Calculated properties

Compound & Space group & Case & Theory & Remark & Result \\
\hline
rhombohedral Ag$_{6}$GaAlF$_{12}$ & R$\bar{3}$m & - & revPBE & doubtful: it includes the strain energy of another functional's geometry & formation energy -1.71 eV per atom \\
BaPd2P2 & P4/mmm & at 2 GPa & r²SCAN & - & density of states within about 0.2 eV of the Fermi level 0.235 states/eV per atom \\
tetragonal Ti$_{3}$Ru$_{5}$RhAl$_{3}$ & P4mm & +1.5% uniaxial strain along [100] & PBE & - & density of states within about 0.4 eV of the Fermi level 0.446 states/eV per atom; energy relative to the unstrained cell 2.663 meV/atom; uniaxial stress, positive in tension 4.209 GPa \\
tetragonal NbMoN$_{2}$ & P4/mmm & - & MACE-MPA-0 (machine-learned potential) & - & formation energy -0.49 eV per atom \\
tetragonal Mn$_{2}$CoNi$_{2}$ & I4mm & - & MACE-MPA-0 (machine-learned potential) & without LO-TO splitting & highest zone-center phonon frequency 254 cm⁻¹ \\
CrS$_{2}$ & - & two-dimensional structure & PBE & - & mean distance to the nearest neighbour 2.292 Å; height between the outermost atoms 2.943 Å; lattice constant a 3.043 Å; mean distance from the Cr site to its 6 nearest neighbours 2.292 Å \\
trigonal BaSrMg$_{4}$As$_{4}$ & P$\bar{3}$m1 & - & PET-MAD-S 1.6 (machine-learned potential) & - & formation energy -1.16 eV per atom \\
WSe$_{2}$ & - & two-dimensional structure, +1.2% biaxial strain in its plane & PET-OMAD-S+D3(BJ) (machine-learned potential) & - & energy relative to the unstrained cell 3.777 meV/atom; mean in-plane stress, positive in tension 1.574 N/m \\